Computed values

monoclinic ZrO2 (P21/c), F on O's site next to Ti on Zr's site, charge 0, spin 1/2, on the O site with 3 Zr at a mean 2.09 Å, about C1 symmetry, nucleus: Zr with 7 O at 2.07 to 2.26 Å, 3.41 Å from the atom with the most spin
functional: DD-PBE0 on HSE06 geometries
remark: hardly checked against measurements for such a metal; the isotropic part lacks core polarization
anisotropic component (A∥ − A_iso)/2 of the ⁹¹Zr hyperfine tensor: 0.23 MHz

HfZrO4 (Pc), Si on Hf's site next to interstitial O, polar orthorhombic phase, Hf and Zr in alternate (001) planes, charge -1, spin 1/2, about C1 symmetry, nucleus: Zr with 8 O at 2.10 to 2.39 Å, 2.14 Å from the atom with the most spin
functional: r2SCAN on HSE06 geometries
remark: this charge is never the stable one; the isotropic part lacks core polarization; in a test radical the isotropic part was over 25% off the all-electron value
anisotropic component (A∥ − A_iso)/2 of the ⁹¹Zr hyperfine tensor: -0.45 MHz